Calculations on C10H22Cl4Se2Sn [C2/c] (at 0.5 GPa) with HSE06+D3 (remark: doubtful) yield an electron effective mass of 5.64 electron masses.
Calculations on Cs<sub>2</sub>TlCl<sub>5</sub> [I4mm, No. 107] with GGA-PBEsol yield an electron effective mass of 0.60 electron masses.
With HSE, we obtain for IrBiS [P2<sub>1</sub>3, No. 198] an electron effective mass of 1.05 electron masses.
Calculations on KInSe<sub>2</sub> [R-3m, No. 166] with GGA-PBEsol yield an electron effective mass of 0.14 electron masses.
Calculations on BeZn<sub>3</sub>Se<sub>4</sub> [P-43m, No. 215] (-3% uniaxial strain along [001]) with MS-B86bl yield an electron effective mass of 0.15 electron masses.
Calculations on C<sub>6</sub>H<sub>8</sub>N<sub>2</sub>O<sub>2</sub> [P2<sub>1</sub>/c, No. 14] (at 8 GPa) with HSE06+D3(BJ) yield an electron effective mass of 1.92 electron masses.
With GGA-PBEsol, we obtain for Mg<sub>4</sub>CdHgSe<sub>6</sub> [P1, No. 1] an electron effective mass of 0.15 electron masses.
With r²SCAN, we obtain for Mg<sub>2</sub>Ga<sub>2</sub>O<sub>5</sub> [P6<sub>3</sub>/mmc, No. 194] (on the lattice of Mg2In2O5) an electron effective mass of 0.24 electron masses.
Calculations on SnHf<sub>2</sub>SSe<sub>5</sub> [Cm, No. 8] with MS-PBEl (remark: doubtful) yield an electron effective mass of 0.62 electron masses.
Calculations on C [C2/m, No. 12] with r²SCAN yield an electron effective mass of 0.43 electron masses. Measurements on C (diamond, Fd-3m) find an electron mass of 0.386 m_e (single crystal, conductivity, time-resolved cyclotron resonance).
With MS2, we obtain for SnZnSi<sub>2</sub>O<sub>6</sub> [R3, No. 146] an electron effective mass of 0.94 electron masses.
With rev-vdW-DF2, we obtain for GaSbSe [Cm, No. 8] an electron effective mass of 0.19 electron masses.
With GGA-PBEsol, we obtain for CaBi<sub>2</sub>O<sub>6</sub> [P-31m, No. 162] an electron effective mass of 0.33 electron masses.
Calculations on CaBiO2Br [C2/m] with GGA-PBEsol yield an electron effective mass of 0.49 electron masses.
With GGA-PBEsol, we obtain for NaBrF<sub>6</sub> [R-3m, No. 166] (remark: doubtful) an electron effective mass of 2.74 electron masses.
Calculations on BaAl2ZrO6 [P21/c] (+2.4% biaxial strain in the (001) plane) with r²SCAN yield an electron effective mass of 0.50 electron masses.
Calculations on GeMn<sub>2</sub>F<sub>6</sub> [P-31m, No. 162] with GGA-PBEsol (remark: doubtful) yield an electron effective mass of 3.48 electron masses.
Calculations on ZnHgSSe [P3m1] with GLLB-SC yield an electron effective mass of 0.08 electron masses.
With GGA-PBEsol, we obtain for Cu<sub>2</sub>TiS<sub>3</sub> [Cc, No. 9] (on the lattice of Cu2SnS3) (remark: doubtful) an electron effective mass of 1.10 electron masses.
Calculations on SnGe3Se3Te [Pm] with r²SCAN+rVV10 yield an electron effective mass of 0.49 electron masses.
With r²SCAN+D3(BJ), we obtain for C<sub>4</sub>H<sub>10</sub> [P2<sub>1</sub>/c, No. 14] (at 3 GPa) an electron effective mass of 1.81 electron masses.
With rVV10, we obtain for FeOBr [P2/c, No. 13] (remark: doubtful: the gap is so narrow that the bands may be inverted) an electron effective mass of 2.08 electron masses.
With GLLB-SC, we obtain for alpha-KrF<sub>2</sub> (at 0.5 GPa) (remark: doubtful: the differences between the cells may be largely numerical noise or rounding) an electron effective mass of 1.68 electron masses.
With r²SCAN, we obtain for MgGaSiN3 [Cc] (+1% biaxial strain in the (001) plane) an electron effective mass of 0.31 electron masses.